First-principles data

Task: estimate the DFT-r2SCAN result for HfAu2 (I4/mmm).
Answer: density 17.27 g/cm³, energy above competing phases -40 meV/atom, cohesive energy 5.00 eV/atom and states at Fermi level 0.37 per eV per atom

Q: What does DFT-PBEsol give for LaGa2 (P6/mmm)?
A: The density is 6.67 g/cm³, the energy above competing phases is -56 meV/atom and the states at Fermi level is 0.53 per eV per atom.

Q: What does DFT-r2SCAN give for alpha-boron?
A: The density is 2.48 g/cm³, the energy above competing phases is 0 meV/atom and the cohesive energy is 6.19 eV/atom.
Experimentally, B (rhombohedral, R-3m) has a cohesive energy of 5.81 eV per atom. Experimentally, B (β-rhombohedral, R-3m) has a density of 2.3 g/cm³ (single crystal, X-ray density, X-ray diffraction).

Task: estimate the r²SCAN+D4 result for 1T-HfSe2 (P-3m1).
Answer: density 7.24 g/cm³ and energy above competing phases -222 meV/atom
As measured, it has a density of 7.46 g/cm³.

Task: estimate the DFT-r2SCAN result for PbPr2O2 (I4/mmm).
Answer: density 7.31 g/cm³, energy above competing phases -21 meV/atom and states at Fermi level 0.31 per eV per atom

Task: estimate the r²SCAN+rVV10 result for Pt2S3 (R-3m).
Answer: density 8.97 g/cm³, energy above competing phases 79 meV/atom, cohesive energy 4.66 eV/atom and states at Fermi level 0.21 per eV per atom

Task: estimate the DFT-r2SCAN result for SrGeTeO6 (P312).
Answer: density 5.24 g/cm³, energy above competing phases -58 meV/atom and cohesive energy 4.75 eV/atom

Q: What does DFT-r2SCAN give for Cu2GeTeSe2 (Imm2)?
A: The density is 5.79 g/cm³, the energy above competing phases is 11 meV/atom, the cohesive energy is 3.40 eV/atom and the states at Fermi level is 0.03 per eV per atom.

Task: estimate the DFT-r2SCAN result for Zn4O3S (I-42m).
Answer: density 5.27 g/cm³, energy above competing phases 67 meV/atom and cohesive energy 3.55 eV/atom

Task: estimate the r²SCAN+rVV10 result for MgCd4TeS4 (I-4).
Answer: density 4.64 g/cm³, energy above competing phases 31 meV/atom and cohesive energy 3.08 eV/atom

Q: What does r²SCAN+rVV10 give for Fe12As5 (R32)?
A: The density is 7.96 g/cm³, the energy above competing phases is 73 meV/atom, the cohesive energy is 4.39 eV/atom and the states at Fermi level is 0.49 per eV per atom.

Q: What does DFT-r2SCAN give for BaCrF7 (P21/c)?
A: The density is 4.19 g/cm³, the energy above competing phases is 18 meV/atom and the cohesive energy is 4.32 eV/atom.